Compound & Space group & Method & Result \\
\hline
orthorhombic Bi2CuMnSe5 & Cmc2_1, #36 & r²SCAN+rVV10 & magnetic moment on the copper atom -0.12 μ_B; magnetic moment on the manganese atom 4.08 μ_B \\
C16H14CdN4O2Se2 & P21/c & r²SCAN with spin–orbit coupling & valence-band spin splitting Δ_v 0.00 meV; valence-band spin-splitting coefficient α 0.00 eV Å; spin-orbit-induced spin splitting in the conduction band 0.00 meV; spin-splitting parameter α of the conduction band 0.00 eV Å \\